| Compound | System | Functional | Remark | Base-10 logarithm of the relative uptake rate on bare silicon versus Al$_{2}$O$_{3}$ at 400 °C |
|---|---|---|---|---|
| bare Si(100)-p(2x2) slab with buckled dimers compared with an amorphous Al$_{2}$O$_{3}$ slab terminated by 7.2 OH per nm² | initial uptake of Si2H6 with no inhibitor, precursor gas at 10 Pa | transition-state theory on HSE06-D3(BJ)//r2SCAN+rVV10 (no better than guessing on published processes) | r2SCAN+rVV10 missed its lab check on sticking probabilities; first steps on ideal surfaces, not a film's selectivity; one patch of a glass that a learned potential made; the slab has a lower form; this approach missed its lab check on selectivity | 5.5 |